{"formula": "gaseous BCl2I", "case": "name: dichloroiodoborane", "xc": "CCSD(T)//ωB97X-D3(BJ)", "remark": "not checked against measurements", "vertical EA [eV]": 0.20, "adiabatic electron affinity (AEA) [eV]": 0.83, "anion vertical detachment energy [eV]": 1.83}
{"formula": "gaseous OsI4", "case": "name: osmium tetraiodide", "xc": "ωB97M-V//ωB97X-D3(BJ)", "remark": "not checked against measurements; probably a little low, as the bonds to iodine come out too short", "vertical EA [eV]": 2.88, "anion vertical detachment energy [eV]": 4.15}
{"formula": "gaseous VI3", "case": "name: vanadium triiodide", "xc": "B2GP-PLYP-D3(BJ)//ωB97X-D3(BJ)", "remark": "not checked against measurements; an electronic state is unsure; probably a little low, as the bonds to iodine come out too short", "vertical EA [eV]": 2.85}
{"formula": "gaseous IrI4", "case": "name: iridium tetraiodide", "xc": "r2SCAN-D4//ωB97X-D3(BJ)", "remark": "not checked against measurements; probably a little low, as the bonds to iodine come out too short", "vertical EA [eV]": 3.02}
{"formula": "gaseous TiI3", "case": "name: titanium triiodide", "xc": "CCSD(T)//ωB97X-D3(BJ)", "remark": "not checked against measurements; probably a little low, as the bonds to iodine come out too short", "vertical EA [eV]": 2.00, "anion vertical detachment energy [eV]": 2.68}
{"formula": "gaseous WCp(CO)(NO)", "case": "name: carbonyl(cyclopentadienyl)(nitrosyl)tungsten", "xc": "B2GP-PLYP-D3(BJ)//ωB97X-D3(BJ)", "remark": "not checked against measurements; a ground state's spin is unsure; spin-contaminated", "vertical EA [eV]": 1.05, "adiabatic electron affinity (AEA) [eV]": 1.32}
{"formula": "gaseous GeClI2", "case": "name: chlorodiiodogermyl radical", "xc": "CCSD(T)//ωB97X-D3(BJ)", "remark": "not checked against measurements; probably a little low, as the bonds to iodine come out too short", "vertical EA [eV]": 2.99, "anion vertical detachment energy [eV]": 4.13}
{"formula": "gaseous CoI", "case": "name: cobalt monoiodide", "xc": "ωB97M-V//ωB97X-D3(BJ)", "remark": "not checked against measurements; probably a little low, as the bonds to iodine come out too short", "vertical EA [eV]": 1.33}
{"formula": "gaseous RuOI", "case": "name: iodooxoruthenium", "xc": "B2GP-PLYP-D3(BJ)//ωB97X-D3(BJ)", "remark": "not checked against measurements; a ground state's spin is unsure; probably a little low, as the bonds to iodine come out too short", "vertical EA [eV]": 2.06}
{"formula": "gaseous CrBr4", "case": "name: chromium tetrabromide", "xc": "r2SCAN-D4//ωB97X-D3(BJ)", "remark": "not checked against measurements", "vertical EA [eV]": 3.01, "adiabatic electron affinity (AEA) [eV]": 3.62, "anion vertical detachment energy [eV]": 4.04}
{"formula": "gaseous IrI", "case": "name: iridium monoiodide", "xc": "CCSD(T)//ωB97X-D3(BJ)", "remark": "not checked against measurements; includes a large, rough spin-orbit shift; spin-contaminated; probably a little low, as the bonds to iodine come out too short", "vertical EA [eV]": 1.87}
{"formula": "gaseous SiBr4", "case": "name: silicon tetrabromide", "xc": "CCSD(T)//ωB97X-D3(BJ)", "remark": "not checked against measurements", "vertical EA [eV]": 0.00, "adiabatic electron affinity (AEA) [eV]": 1.13, "anion vertical detachment energy [eV]": 2.79}
{"formula": "gaseous MnCp", "case": "name: (cyclopentadienyl)manganese", "xc": "ωB97M-V//ωB97X-D3(BJ)", "remark": "not checked against measurements", "vertical EA [eV]": 0.60, "adiabatic electron affinity (AEA) [eV]": 0.77, "anion vertical detachment energy [eV]": 1.37}
{"formula": "gaseous CuF(NH2)", "case": "name: amidofluorocopper", "xc": "PBE0-D3(BJ)//ωB97X-D3(BJ)", "remark": "not checked against measurements; the double hybrid and the other functionals disagree", "vertical EA [eV]": 2.02, "adiabatic electron affinity (AEA) [eV]": 2.17, "anion vertical detachment energy [eV]": 2.62}
{"formula": "gaseous Ni(vtms)(CO)2", "case": "name: dicarbonyl(vinyltrimethylsilane)nickel", "xc": "r2SCAN-D4//ωB97X-D3(BJ)", "remark": "not checked against measurements", "vertical EA [eV]": 0.43, "adiabatic electron affinity (AEA) [eV]": 0.77, "anion vertical detachment energy [eV]": 1.02}
{"formula": "gaseous SnClI2", "case": "name: chlorodiiodotin", "xc": "ωB97M-V//ωB97X-D3(BJ)", "remark": "not checked against measurements; probably a little low, as the bonds to iodine come out too short", "vertical EA [eV]": 3.19, "anion vertical detachment energy [eV]": 4.18}
{"formula": "gaseous CuF", "case": "name: copper monofluoride", "xc": "B2GP-PLYP-D3(BJ)//ωB97X-D3(BJ)", "remark": "not checked against measurements", "vertical EA [eV]": 1.25, "adiabatic electron affinity (AEA) [eV]": 1.25, "anion vertical detachment energy [eV]": 1.37}
{"formula": "gaseous CoCp(CO)(N2)", "case": "name: carbonyl(cyclopentadienyl)(dinitrogen)cobalt", "xc": "B2GP-PLYP-D3(BJ)//ωB97X-D3(BJ)", "remark": "not checked against measurements; the double hybrid and the other functionals disagree; a ground state's spin is unsure", "vertical EA [eV]": -1.08}
{"formula": "gaseous SbI2", "case": "name: antimony diiodide", "xc": "B2GP-PLYP-D3(BJ)//ωB97X-D3(BJ)", "remark": "not checked against measurements; probably a little low, as the bonds to iodine come out too short", "vertical EA [eV]": 1.82}
{"formula": "gaseous MoSF", "case": "name: fluorosulfidomolybdenum", "xc": "CCSD(T)//ωB97X-D3(BJ)", "remark": "not checked against measurements", "vertical EA [eV]": 1.51}
{"formula": "gaseous MnMe(CO)3", "case": "name: tricarbonyl(methyl)manganese", "xc": "ωB97M-V//ωB97X-D3(BJ)", "remark": "not checked against measurements; the double hybrid and the other functionals disagree; a ground state's spin is unsure", "vertical EA [eV]": 1.16, "adiabatic electron affinity (AEA) [eV]": 1.52}
{"formula": "gaseous TiI", "case": "name: titanium monoiodide", "xc": "r2SCAN-D4//ωB97X-D3(BJ)", "remark": "not checked against measurements; probably a little low, as the bonds to iodine come out too short", "vertical EA [eV]": 0.94, "anion vertical detachment energy [eV]": 1.06}
{"formula": "gaseous Si(O)H2", "case": "name: dihydridooxosilicon", "xc": "B2GP-PLYP-D3(BJ)//ωB97X-D3(BJ)", "remark": "not checked against measurements", "vertical EA [eV]": 0.23, "adiabatic electron affinity (AEA) [eV]": 0.73, "anion vertical detachment energy [eV]": 1.50}
{"formula": "gaseous IrI2", "case": "name: iridium diiodide", "xc": "B2GP-PLYP-D3(BJ)//ωB97X-D3(BJ)", "remark": "not checked against measurements; probably a little low, as the bonds to iodine come out too short", "vertical EA [eV]": 3.14, "anion vertical detachment energy [eV]": 3.32}